First-principles data

Crystal & Symmetry & System & Functional & Remark & Result \\
\hline
ordered Cd0.25Zn0.75Se & Amm2, orthorhombic & - & DFT-PBEsol & - & formation energy -0.58 eV atom⁻¹ \\
RuMnHf2 & Fm-3m, cubic & on the lattice of Ta2MnRu & WC & - & DOS within ~0.2 eV of E_F 0.847 states/eV per atom; mean Fermi velocity ⟨v_F⟩ 3.881 10⁵ m/s; largest atomic spin magnetic moment 0.000 μ_B \\
Zn2Ni3CoSc6 & I4mm, tetragonal & +1.6% biaxial strain in the (001) plane, other dimensions held & DFT-PBEsol & - & softest optical mode frequency at q = 0 (negative if unstable) 71.21 cm-1 \\
Mo2CaSrO8 & I-4, tetragonal & - & DFT-PBEsol & - & formation energy -2.59 eV atom⁻¹ \\
Rh2FeTa & P4/mmm, tetragonal & on the lattice of TaRuRh2 & HISS & - & net magnetization 0.67 Bohr magnetons per atom \\
AlNi2Pd & P4/mmm, tetragonal & at 2.5 GPa & revTPSS & - & net magnetization 0.18 Bohr magnetons per atom \\
NaKTeBr6 & P312, trigonal & - & MS2 & doubtful & electron band mass 1.55 m₀ \\
NiGe & P4/nmm, tetragonal & on the lattice of NiSi & OFR2 & - & DOS within ~0.2 eV of E_F 0.270 states/eV per atom; mean Fermi velocity ⟨v_F⟩ 6.437 10⁵ m/s \\